{"compound": "HfTeH2", "space_group": "P4/mmm", "method": "DFT (PBEsol)", "electronic DOS in a window of about ±0.4 eV centered on the Fermi energy [states/eV per atom]": 0.370}